Simulation summary

Formula & Space group & System & Method & Remark & log10 of the iodine solubility (atoms per host atom) at 100 °C & log10 of the iodine solubility (atoms per host atom) at 400 °C & log10 of the iodine solubility (atoms per host atom) at 800 °C \\
\hline
TiAlN$_{2}$ & I4$_{1}$/amd & I interstitial (I$_{i}$), kick-out configuration with I on the N site, in equilibrium with 1 bar HI and 1 bar H$_{2}$, provided no compound precipitates & RPBE on rescaled r²SCAN geometries & not checked against measurements; the small cell strains the interstitial, raising its energy & -189.7 & -107.7 & -69.5 \\
RhAl & Pm$\bar{3}$m & I interstitial (I$_{i}$), I2 partial pressure of 1 bar, provided no compound precipitates & DFT-r2SCAN & not checked against measurements; the small cell strains the interstitial, raising its energy & -174.2 & -98.6 & -63.5 \\